Calculated properties

Task: estimate the rev-vdW-DF2 result for NH* on Ir(111) at a NH precoverage of 7.8 nm⁻² (lateral cell area: 1.03 nm²).
Answer: closest N(ads)–Ir(surf) contact 2.00 Å and intra-adsorbate N–H bond length 1.03 Å